First-principles data

Task: estimate the DFT (r2SCAN) result for tetragonal MgCuAs (space group #129).
Answer: average electron effective mass 0.40 m0

Task: estimate the DFT (r2SCAN) result for tetragonal HfVPt6 (space group #123).
Answer: bulk elastic modulus 248 GPa